First-principles data

| Formula | System | Theory | Result |
|---|---|---|---|
| SiOCH(CH$_2$N(CH$_3$)$_2$)(CH$_3$) adsorbed on a silicon-terminated NiSi$_2$(111) slab | - | rev-vdW-DF2 | length of the C–O bond in the adsorbed state 1.47 Å; length of the O–Si bond in the adsorbed state 1.98 Å |
| CHC(O)NC adsorbed on the Ru(10$\bar{1}$5) surface | - | rev-vdW-DF2 | length of the C–O bond in the adsorbed state 1.28 Å |
| Ti(CH3CH(CH3)O)2(NH2) adsorbed on N/Ti-terminated TiN(100) | - | rev-vdW-DF2 | length of the C–O bond in the adsorbed state 1.43 Å; length of the Ti–N bond in the adsorbed state 2.05 Å |
| Al(N(CH3)2)(dmap) adsorbed on Al/Ni-terminated NiAl(110) | dmap: 1-dimethylamino-2-propoxide | rev-vdW-DF2 | length of the C–O bond in the adsorbed state 1.44 Å; maximum Al–N bond distance in the adsorbate 2.10 Å; maximum C–N bond distance in the adsorbate 1.50 Å |